Calculations on the C_O-N_O complex in monoclinic HfO2 (space group P21/c) (charge +2, spin 1/2, on the O site with 3 Hf at a mean 2.08 Å and the O site with 3 Hf at a mean 2.08 Å, about C1 symmetry, nucleus: O with 4 Hf at 2.07 to 2.31 Å, 4.05 Å from the atom with the most spin) with HSE yield a ¹⁷O A_iso of -6.86 MHz, an anisotropic ¹⁷O hyperfine coupling constant b (A∥ = a + 2b) of -2.43 MHz, a ¹⁷O nuclear quadrupole coupling e²Qq/h of 0.81 MHz, an EFG asymmetry parameter η of 0.39, a spin density integrated over the atom's Voronoi cell of 0.017 electrons and a N_s↑ − N_s↓ in the atom's PAW sphere of 0.001 electrons. With HSE, we obtain for the point defect Ga_Hf in ordered Hf0.5Zr0.5O2 (space group Pc) (polar orthorhombic phase, Hf and Zr in alternate (001) planes, charge +1, spin 1, about C1 symmetry, nucleus: O with 1 Ga at 1.95 Å and 2 Zr at 2.05 to 2.20 Å, 2.73 Å from the atom with the most spin) (remark: a lower, rearranged state exists) a ¹⁷O A_iso of -2.87 MHz, an anisotropic ¹⁷O hyperfine coupling constant b (A∥ = a + 2b) of -3.42 MHz, a ¹⁷O nuclear quadrupole coupling e²Qq/h of -3.09 MHz, an EFG asymmetry parameter η of 0.66, a spin density integrated over the atom's Voronoi cell of 0.040 electrons and a N_s↑ − N_s↓ in the atom's PAW sphere of 0.001 electrons. Calculations on the O_i-O_i complex in quartz (SiO2) (space group P3221) (charge -1, spin 1/2, about C1 symmetry, nucleus: O with 1 O at 1.31 Å and 1 Si at 1.97 Å, part of the defect, 1.31 Å from the atom with the most spin) with r2SCAN on HSE06 geometries (remark: in a test radical the isotropic part was over 25% off the all-electron value) yield a ¹⁷O A_iso of -59.3 MHz and an anisotropic ¹⁷O hyperfine coupling constant b (A∥ = a + 2b) of -78.1 MHz. With DD-PBE0 on HSE06 geometries, we obtain for the point defect V_O in ZnO (charge +1, spin 1/2, about C3v symmetry, nucleus: O with 4 Zn at 1.94 to 1.99 Å, 1.94 Å from the atom with the most spin, mean of 3 alike) (remark: this charge is never the stable one) a ¹⁷O A_iso of -17.6 MHz, an anisotropic ¹⁷O hyperfine coupling constant b (A∥ = a + 2b) of -3.97 MHz, a ¹⁷O nuclear quadrupole coupling e²Qq/h of -0.76 MHz and a spin density integrated over the atom's Voronoi cell of 0.025 electrons. With DD-PBE0 on HSE06 geometries, we obtain for Fe on Ti's site in rutile TiO2 (space group P42/mnm) (charge -2, spin 2, about D2h symmetry, nucleus: O with 2 Ti at 1.86 Å and 1 Fe at 2.10 Å, 2.1 Å from the atom with the most spin, mean of 4 alike) a ¹⁷O A_iso of -9.33 MHz, an anisotropic ¹⁷O hyperfine coupling constant b (A∥ = a + 2b) of -1.52 MHz, a ¹⁷O nuclear quadrupole coupling e²Qq/h of 1.14 MHz and a spin density integrated over the atom's Voronoi cell of 0.038 electrons. With PBEsol on HSE06 geometries, we obtain for the V_O-H_i complex in hexagonal GeO2 (charge 0, spin 1/2, about C1 symmetry, nucleus: O with 2 Ge at 1.72 to 1.81 Å, 1.81 Å from the atom with the most spin) (remark: this charge is never the stable one) a ¹⁷O A_iso of -35.1 MHz, an anisotropic ¹⁷O hyperfine coupling constant b (A∥ = a + 2b) of -11.0 MHz, a ¹⁷O nuclear quadrupole coupling e²Qq/h of -6.69 MHz and a spin density integrated over the atom's Voronoi cell of 0.067 electrons. With PBEsol on HSE06 geometries, we obtain for the Al_Ga-F_i complex in InGaZnO4 (space group P2/m) (Ga and Zn ordered in rows, charge +2, spin 3/2, about C1 symmetry, nucleus: O with 1 Ga at 1.91 Å and 2 Zn at 2.04 Å, 5.87 Å from the atom with the most spin) a ¹⁷O A_iso of -7.42 MHz, an anisotropic ¹⁷O hyperfine coupling constant b (A∥ = a + 2b) of -23.5 MHz, a ¹⁷O nuclear quadrupole coupling e²Qq/h of -5.39 MHz and a spin density integrated over the atom's Voronoi cell of 0.456 electrons. With r2SCAN on HSE06 geometries, we obtain for the point defect As_Zr in monoclinic ZrO2 (space group P21/c) (charge -2, spin 1/2, about C1 symmetry, nucleus: O with 3 Zr at 2.06 to 2.17 Å, 3.34 Å from the atom with the most spin) (remark: this charge is never the stable one; in a test radical the isotropic part was over 25% off the all-electron value) a ¹⁷O A_iso of -12.0 MHz and an anisotropic ¹⁷O hyperfine coupling constant b (A∥ = a + 2b) of -3.09 MHz. Calculations on the point defect O_As in GaAs (charge 0, spin 1/2, about C3v symmetry, nucleus: O with 3 Ga at 2.01 Å, part of the defect, 3.03 Å from the atom with the most spin) with PBEsol on HSE06 geometries (remark: this charge is never the stable one) yield a ¹⁷O A_iso of -149 MHz, an anisotropic ¹⁷O hyperfine coupling constant b (A∥ = a + 2b) of -4.82 MHz, a ¹⁷O nuclear quadrupole coupling e²Qq/h of 6.30 MHz and a spin density integrated over the atom's Voronoi cell of 0.082 electrons. Calculations on a vacancy of O next to a vacancy of O in HfSiO4 (space group I41/amd) (charge -1, spin 1/2, about C1 symmetry, nucleus: O with 1 Si at 1.70 Å and 2 Hf at 2.09 to 2.22 Å, 4.15 Å from the atom with the most spin) with DD-PBE0 on HSE06 geometries (remark: this charge is never the stable one) yield a ¹⁷O A_iso of -16.7 MHz, an anisotropic ¹⁷O hyperfine coupling constant b (A∥ = a + 2b) of -1.46 MHz, a ¹⁷O nuclear quadrupole coupling e²Qq/h of -3.02 MHz and a spin density integrated over the atom's Voronoi cell of 0.012 electrons. With HSE, we obtain for the point defect As_O in sapphire (Al2O3) (charge 0, spin 1/2, about C2 symmetry, nucleus: O with 4 Al at 1.80 to 2.17 Å, 2.82 Å from the atom with the most spin, mean of 2 alike) a ¹⁷O A_iso of -8.37 MHz, an anisotropic ¹⁷O hyperfine coupling constant b (A∥ = a + 2b) of -2.10 MHz, a ¹⁷O nuclear quadrupole coupling e²Qq/h of 2.29 MHz, an EFG asymmetry parameter η of 0.84, a spin density integrated over the atom's Voronoi cell of 0.012 electrons and a N_s↑ − N_s↓ in the atom's PAW sphere of 0.001 electrons.